formula & space group & system & functional & remark & result & lab value \\
\hline
Sr2N2F & C2/c, No. 15 & - & PBEsol & - & elastic-constant Debye temperature TD 328.0 K & - \\
Cd7Se5Te2 & R-3m, No. 166 & - & PET-MAD-S 1.6 (machine-learned potential) & - & heat of formation -0.58 eV per atom & - \\
ordered ScTe0.5S0.5 & R3m, No. 160 & biaxial ε∥ = +2%, (11-20) plane & r2SCAN & - & average electron speed at the Fermi level 2.653 10⁵ m/s; strain energy Es 9.275 meV atom⁻¹; ⟨σ∥⟩ (tension positive) 3.418 GPa & - \\
Sc2MgSe4 & R3m & - & SevenNet-l3i5 (machine-learned potential) & without LO-TO splitting & highest optical phonon frequency at Γ 287 1/cm & - \\
RbBaP & F-43m, No. 216 & - & PBEsol & without LO-TO splitting & highest optical phonon frequency at Γ 168 1/cm & - \\
TiNi2Al3 & P4/mmm, No. 123 & - & vdW-DF & - & heat of formation -0.56 eV per atom & - \\
Cs4SSe & P4/mmm & - & LAK & - & volume 48.4 Å³/atom & - \\
CsRbMg2As2 & P4mm & - & vdW-DF3-opt1 & - & lowest zone-center optical phonon frequency (negative if imaginary) 64.46 1/cm & - \\
YFeB2O6 & R-3, No. 148 & - & r2SCAN & not the ground state & hole effective mass (harmonic mean over directions) 1.604 m_0; maximum atom-resolved spin moment 4.137 μ_B & - \\
Au2Mn & C2/m, No. 12 & - & r2SCAN & - & volume 16.7 Å³/atom & - \\
BaBiSe3 & C2/m, No. 12 & - & TASK & - & calculated minimum direct band gap 1.786 eV & - \\
Cu2GaSi & P4/mmm & - & LDA & doubtful & average electron speed at the Fermi level 9.218 10⁵ m/s & - \\
ordered HgS0.25Te0.75 & R3m, No. 160 & - & PET-OMAD-S (machine-learned potential) & without LO-TO splitting & highest optical phonon frequency at Γ 240 1/cm & - \\
BaMg2AsSb & P3m1, No. 156 & - & TASK & - & calculated minimum direct band gap 2.603 eV & - \\
Zn2AgB & R3m, No. 160 & - & r2SCAN & - & (ρλ)_ab 8.638 10⁻¹⁶ Ω m²; c-axis resistivity scaling figure of merit (ρ0λ) 13.31 10⁻¹⁶ Ω m² & - \\
CuCdSn2Sb4 & I-4, No. 82 & - & r2SCAN & - & heat of formation 0.00 eV per atom & - \\
θ-Al2O3 & C2/m & at 1.5 GPa & DD-r2SCANH & - & calculated band gap 8.53 eV & Al2O3 (θ, C2/m) at ambient pressure: band gap = 7.4 eV \\
Sn2TiS2Se4 & P-3m1, No. 164 & - & CAM-B3LYP & - & calculated minimum direct band gap 3.226 eV & - \\
NiGaAl & F-43m & - & r2SCAN & - & lowest zone-center optical phonon frequency (negative if imaginary) 209.3 1/cm; electron-phonon interaction constant lambda 0.376; mean free path le of conduction electrons at room temperature 12.43 nm & - \\
Cd4SnGeO8 & C2/m, No. 12 & biaxial ε∥ = +1.5%, (010) plane & r2SCAN & - & calculated minimum direct band gap 0.844 eV & - \\
W2TiMoTe8 & P-6m2 & +1.5% uniaxial strain along [11-20], other dimensions held & rVV10 & - & lowest zone-center optical phonon frequency (negative if imaginary) 12.85 1/cm & - \\
CaAlAsO & P63mc, No. 186 & - & PBEsol & - & volume 18.3 Å³/atom & - \\
Zn2GeSiN4 & I-42m, No. 121 & uniaxial [001] strain of -2% & PET-OMat-S (machine-learned potential) & - & strain energy Es 2.579 meV atom⁻¹; uniaxial normal stress (compression negative) -3.754 GPa & - \\
TiRu3Al2 & Cmmm, No. 65 & - & PBEsol & - & lowest zone-center optical phonon frequency (negative if imaginary) 132.0 1/cm; electron-phonon interaction constant lambda 0.393; mean free path le of conduction electrons at room temperature 8.072 nm & - \\